{"formula": "substitutional F on the O site in amorphous Ga-Zn-O (Ga:Zn = 5:1)", "case": "EF = CBM, chemical-potential references ½F2, ½O2", "xc": "DD-PBE0", "remark": "a learned potential made the glass; not checked against measurements", "σ of the defect formation energy E^f over all sampled sites for q = +1 [eV]": 0.39, "σ of the defect formation energy E^f over all sampled sites for q = -1 [eV]": 0.42}
{"formula": "O-site vacancy in the amorphous phase of SnO2", "case": "EF − E_CBM = 0, Δμ = 0 with respect to ½O2", "xc": "HISS", "remark": "a learned potential made the glass; not checked against measurements; some of its traps are shallow in r2SCAN, and may ionise in a larger cell; at some sites another trap is over 1 eV lower", "σ of the defect formation energy E^f over all sampled sites for q = 0 [eV]": 1.07}